the gas-phase reaction SbCl2(NEtMe) → SbCl2 + NEtMe was studied in PBE0-D3(BJ), where its r(Sb-N), leaving ligand, reactant geometry equals 1.985 Å, its total Wiberg-Mayer bond order to the leaving ligand equals 0.94, its relaxed bond force constant k_relaxed for the bond that dissociates equals 298 N/m, its net Bader charge on the leaving group in the reactant equals -0.45 e and its bond snapping energy (electronic, unrelaxed fragments) equals 249 kJ mol⁻¹. Within PBE0-D3(BJ), the gas-phase reaction SbMe2(NMe2) → SbMe2 + NMe2 is found to have a r(Sb-N), leaving ligand, reactant geometry of 2.040 Å, a total Wiberg-Mayer bond order to the leaving ligand of 0.84, a relaxed bond force constant k_relaxed for the bond that dissociates of 239 N/m, a net Bader charge on the leaving group in the reactant of -0.53 e and a bond snapping energy (electronic, unrelaxed fragments) of 223 kJ mol⁻¹.